crystal & symmetry & method & Fermi-level density of states [per eV per atom] \\
\hline
NbAg2Au8 & C2/m & r2SCAN meta-GGA & 0.32 \\
Ti6MnGa3 & P2_1/m & r2SCAN meta-GGA & 0.50 \\
Hf9Re4B & P63/mmc & r2SCAN meta-GGA & 0.55 \\
NiAgAs2 & P-3m1 & r2SCAN meta-GGA & 0.33 \\
La2Pt4P3 & I-4m2 & r2SCAN meta-GGA & 0.26 \\
La10Ga3Bi3 & P-62m & r2SCAN meta-GGA & 0.89 \\
Ir2NbGa & P4/mmm & r2SCAN meta-GGA & 0.39 \\
Ti4PtZn3 & Pmma & r2SCAN meta-GGA & 0.61 \\
DyRh3B2 & P6/mmm & r2SCAN meta-GGA & 0.35 \\
Hf4NiSi & I422 & r2SCAN meta-GGA & 0.98 \\
Zr4PdAs & P4/mcc & r2SCAN meta-GGA & 0.83 \\
Y2CuAu3Ge4 & P-4m2 & r2SCAN meta-GGA & 0.31 \\
Ca2MnAu4Ga3 & P-4m2 & r2SCAN meta-GGA & 0.42 \\
Ca2Au3Al2 & Cmcm & r2SCAN meta-GGA & 0.36 \\
Dy2NiAs2 & P6_3/mmc & r2SCAN meta-GGA & 0.23 \\
V4GaSiN2 & P-6m2 & r2SCAN meta-GGA & 0.70 \\
CaPtSn3 & I4mm & r2SCAN meta-GGA & 0.28 \\
CaLaNiPd & Amm2 & r2SCAN meta-GGA & 0.56 \\
AgGa4Al5 & C2/m & r2SCAN meta-GGA & 0.31 \\
TaNbPt & Fmm2 & r2SCAN meta-GGA & 0.75 \\
LaMnC2 & Amm2 & r2SCAN meta-GGA & 0.23 \\
CrVSe3 & R-3 & r2SCAN meta-GGA & 0.17 \\
La2MgCo9 & R3m & r2SCAN meta-GGA & 0.92 \\
NiPd5 & P4/mmm & r2SCAN meta-GGA & 1.12 \\